DFT results

TaInPCl, sheet / PBE / average nearest-neighbor distance 2.535 Å / thickness excluding van der Waals radii 5.930 Å / lattice constant a 3.300 Å / ⟨d⟩ from the Cl site to its 3 NNs 2.573 Å
wurtzite AlN (P63mc), -2.25% uniaxial strain along [11-20], other dimensions held / PBE / average nearest-neighbor distance 1.883 Å / shortest Al–neighbor distance in the first coordination shell 1.883 Å / d_max from Al to its first coordination shell 1.904 Å
Ca2BiNbO6 (P4/mmm), on the lattice of Sr2BiNbO6 / PBEsol / average nearest-neighbor distance 2.220 Å / ⟨d⟩ from the Ca site to its 12 NNs 2.987 Å
BiTeCl, 2D sheet, uniaxially strained by -1.6% along a shortest lattice vector / PBEsol / average nearest-neighbor distance 2.939 Å / thickness excluding van der Waals radii 3.397 Å / shortest Te–neighbor distance in the first coordination shell 3.002 Å / d_max from Te to its first coordination shell 3.012 Å / resulting in-plane strain in the transverse direction 0.409 %
Zr2HfN3 (P-6m2), ε_biax = +1% in the (0001) plane, all other strains zero / PBEsol / average nearest-neighbor distance 2.278 Å / shortest Hf–neighbor distance in the first coordination shell 2.272 Å / d_max from Hf to its first coordination shell 2.275 Å
TaS2, sheet, +0.75% biaxial strain in its plane / PBEsol / average nearest-neighbor distance 2.465 Å / thickness excluding van der Waals radii 3.052 Å / shortest Ta–neighbor distance in the first coordination shell 2.465 Å / d_max from Ta to its first coordination shell 2.465 Å
CuNi (R-3m), on the lattice of PdNi / LDA / average nearest-neighbor distance 2.563 Å / ⟨d⟩ from the Cu site to its 12 NNs 2.596 Å
Ga2TeSe (R3m) / PBE+D3(BJ) / average nearest-neighbor distance 2.513 Å / lattice constant a 3.938 Å / unit cell dimension c 24.27 Å / ⟨d⟩ from the Ga site to its 4 NNs 2.548 Å
FeTe, sheet / PBE / average nearest-neighbor distance 2.568 Å / thickness excluding van der Waals radii 3.673 Å / lattice constant a 3.617 Å / ⟨d⟩ from the Te site to its 4 NNs 2.577 Å
Ba2CaB2O6 (C2/m), -3% biaxial strain in the (001) plane, other dimensions held / PBEsol / average nearest-neighbor distance 1.693 Å / shortest O–neighbor distance in the first coordination shell 1.375 Å / d_max from O to its first coordination shell 1.382 Å
hexagonal BN, ε_biax = +3% in the (0001) plane, all other strains zero / rev-vdW-DF2 / average nearest-neighbor distance 1.494 Å / shortest B–neighbor distance in the first coordination shell 1.494 Å / d_max from B to its first coordination shell 1.494 Å
ordered WS1.5Se0.5 (Cm), ε_biax = +2% in the (100) plane, all other strains zero / PBE+D3(BJ) / average nearest-neighbor distance 2.441 Å / shortest S–neighbor distance in the first coordination shell 2.415 Å / d_max from S to its first coordination shell 2.428 Å
TiSnBa2O6 (Fm-3m), +2% [001] uniaxial strain, lateral dimensions fixed / PBEsol / average nearest-neighbor distance 2.173 Å / shortest Sn–neighbor distance in the first coordination shell 2.083 Å / d_max from Sn to its first coordination shell 2.121 Å
ordered GaTe0.25Se0.75 (P-3m1), under +6.75% shear between [11-20] and [0001] / r2SCAN+D3(BJ) / average nearest-neighbor distance 2.466 Å / shortest Ga–neighbor distance in the first coordination shell 2.417 Å / d_max from Ga to its first coordination shell 2.603 Å
Pt2Mn5Re (P4/mmm), ε_biax = +3% in the (001) plane, all other strains zero / PBE / average nearest-neighbor distance 2.664 Å / shortest Pt–neighbor distance in the first coordination shell 2.652 Å / d_max from Pt to its first coordination shell 2.750 Å
ZrCu (Cmcm), ε_biax = +3% in the (100) plane, all other strains zero / r²SCAN / average nearest-neighbor distance 2.700 Å / shortest Cu–neighbor distance in the first coordination shell 2.595 Å / d_max from Cu to its first coordination shell 3.236 Å
Pd3Fe (C2/m), on the lattice of Ni3Fe / PBE / average nearest-neighbor distance 2.471 Å / ⟨d⟩ from the Pd site to its 12 NNs 2.508 Å
hexagonal diamond (C), ε_biax = -4.5% in the (10-10) plane, all other strains zero / PBE / average nearest-neighbor distance 1.492 Å / shortest C–neighbor distance in the first coordination shell 1.492 Å / d_max from C to its first coordination shell 1.526 Å
Ni7Al2Ge2 (P-6m2), -2.25% biaxial strain in the (0001) plane, other dimensions held / PBEsol / average nearest-neighbor distance 2.321 Å / shortest Ni–neighbor distance in the first coordination shell 2.221 Å / d_max from Ni to its first coordination shell 2.621 Å
Hf2S (P63/mmc), ε_biax = -2.4% in the (0001) plane, all other strains zero / PBE / average nearest-neighbor distance 2.602 Å / shortest S–neighbor distance in the first coordination shell 2.602 Å / d_max from S to its first coordination shell 2.602 Å
Ag2H6SeSO10 (P1), with the lattice vectors of Na2H6SeSO10 / PBEsol / average nearest-neighbor distance 1.354 Å / ⟨d⟩ from the Ag site to its 6 NNs 2.478 Å
SnCdF6 (R-3), ε_biax = +4.5% in the (0001) plane, all other strains zero / PBE / average nearest-neighbor distance 2.034 Å / shortest Cd–neighbor distance in the first coordination shell 2.263 Å / d_max from Cd to its first coordination shell 2.263 Å
ZrTi3O8 (C222), +2% uniaxial strain along [001], other dimensions held / PBE / average nearest-neighbor distance 1.974 Å / shortest O–neighbor distance in the first coordination shell 1.944 Å / d_max from O to its first coordination shell 2.128 Å
CsTlBr3 (Pm-3m), +3% uniaxial strain along [110], other dimensions held / PBE / average nearest-neighbor distance 3.198 Å / shortest Cs–neighbor distance in the first coordination shell 4.154 Å / d_max from Cs to its first coordination shell 4.279 Å